First-principles data

PBEsol+DMFT gives Y2RuZn2 [#139] a largest lasting moment of a d shell in the paramagnet of 0.049 μB, a largest instantaneous moment of a d shell of 1.450 μB and a mass enhancement of the quasiparticles of 1.041.

PBEsol+DMFT predicts that HfTiCu [P4/nmm] has a largest lasting moment of a d shell in the paramagnet of 0.097 μB, a largest instantaneous moment of a d shell of 1.669 μB and a mass enhancement of the quasiparticles of 1.080.

PBEsol+DMFT predicts that HfTi2In [#123] has a largest lasting moment of a d shell in the paramagnet of 0.260 μB, a largest instantaneous moment of a d shell of 1.670 μB and a mass enhancement of the quasiparticles of 1.215.

PBEsol+DMFT gives ScCo4Zn [#216] (uniaxial strain ε = +1.5% along [111]) a largest lasting moment of a d shell in the paramagnet of 0.570 μB, a largest instantaneous moment of a d shell of 1.514 μB and a mass enhancement of the quasiparticles of 1.979.

PBEsol+DMFT gives NbVW [P-3m1] a largest lasting moment of a d shell in the paramagnet of 0.318 μB, a largest instantaneous moment of a d shell of 1.868 μB and a mass enhancement of the quasiparticles of 1.210.

PBEsol+DMFT predicts that TaW2Ti [#44] has a largest lasting moment of a d shell in the paramagnet of 0.122 μB, a largest instantaneous moment of a d shell of 1.590 μB and a mass enhancement of the quasiparticles of 1.045.

PBEsol+DMFT predicts that Fe3Cu [#139] has a largest lasting moment of a d shell in the paramagnet of 2.000 μB and a largest instantaneous moment of a d shell of 2.471 μB.

PBEsol+DMFT predicts that TaMoRhPt [#47] has a largest lasting moment of a d shell in the paramagnet of 0.175 μB, a largest instantaneous moment of a d shell of 1.761 μB and a mass enhancement of the quasiparticles of 1.111.

PBEsol+DMFT predicts that CaZr2Co2 [#139] has a largest lasting moment of a d shell in the paramagnet of 0.092 μB, a largest instantaneous moment of a d shell of 1.424 μB and a mass enhancement of the quasiparticles of 1.110.

PBEsol+DMFT predicts that MnFe2Co3Si6 [#12] has a largest lasting moment of a d shell in the paramagnet of 0.316 μB, a largest instantaneous moment of a d shell of 1.723 μB and a mass enhancement of the quasiparticles of 1.423.

PBEsol+DMFT predicts that Zr2NbTaN4 [Pmm2] has a largest lasting moment of a d shell in the paramagnet of 0.125 μB, a largest instantaneous moment of a d shell of 1.589 μB and a mass enhancement of the quasiparticles of 1.034.

PBEsol+DMFT predicts that TaV2MoO6 [#146] (at a pressure of 5 GPa) has a largest lasting moment of a d shell in the paramagnet of 2.686 μB and a largest instantaneous moment of a d shell of 2.841 μB.